Computed values

Task: estimate the r2SCAN result for a V_Zr^× center in ZrGeSb (P4/nmm) (at the Zr-rich extreme).
Answer: ΔEf 4.30 eV

Q: What does r²SCAN+rVV10 give for a V_S^× center in CdInPS (R3m) (at the S-rich extreme)?
A: The ΔEf is 3.10 eV.

Task: estimate the r2SCAN result for a V_O^× center in ordered AgIn0.5Ga0.5O2 (C2/m) (at the O-rich extreme).
Answer: ΔEf 3.42 eV

Q: What does r2SCAN give for a neutral Zn vacancy in Mg2ZnSeS2 (Cmc21) (Zn-rich)?
A: The ΔEf is 4.24 eV.

Q: What does r2SCAN give for a neutral O vacancy in PbB4O7 (Pmn21) (O-rich)?
A: The ΔEf is 6.18 eV.

Task: estimate the HSE06 result for a V_O^× center in CaIr2O6 (P-31m) (at the O-rich extreme).
Answer: ΔEf 2.78 eV

Task: estimate the r²SCAN+rVV10 result for a v_O^× center in BaAg2MnV2O8 (P-3) (at the O-rich extreme).
Answer: ΔEf 4.36 eV

Task: estimate the r2SCAN result for a V_Ag^× center in CaAg2S2 (P-3m1) (at the Ag-rich extreme).
Answer: ΔEf 0.65 eV

Q: What does r2SCAN give for a V_La^× center in BaLaMgRuO6 (I-4) (at the La-rich extreme)?
A: The ΔEf is 10.99 eV.

Task: estimate the r²SCAN+rVV10 result for a neutral Al vacancy in Al2Si2O7 (C2/c) (Al-rich).
Answer: ΔEf 14.04 eV

Task: estimate the r2SCAN result for a V_O^× center in CaRuO4 (P-1) (at the O-rich extreme).
Answer: ΔEf 2.26 eV

Q: What does r2SCAN give for a V_La^× center in La2Pt3Si (Pmm2) (at the La-rich extreme)?
A: The ΔEf is 4.59 eV.

Q: What does r2SCAN give for a V_Ge^× center in Ti4GeN3 (P63/mmc) (at the Ge-rich extreme)?
A: The ΔEf is 0.87 eV.

Q: What does r2SCAN give for a V_Y^× center in YCoNi (Imma) (at the Y-rich extreme)?
A: The ΔEf is 0.58 eV.

Q: What does r2SCAN give for a V_O^× center in Sr3PaO6 (R-3) (at the O-rich extreme)?
A: The ΔEf is 0.62 eV.

Task: estimate the r2SCAN result for a V_N^× center in Ca4GeN4 (P21/c) (at the N-rich extreme).
Answer: ΔEf 2.44 eV